Computed values

| crystal | case | theory | remark | proportion of Ga 4p character in the extra electron's orbital at the rearranged anion geometry [%] | RMS orbital radius r_rms of the additional electron in the rearranged negative ion [Å] |
|---|---|---|---|---|---|
| gaseous Ga(Me-amd) | name: (N,N'-dimethylacetamidinato)gallium | ωB97M-V//ωB97X-D3(BJ) | the ion is at best metastable | 95 | 2.8 |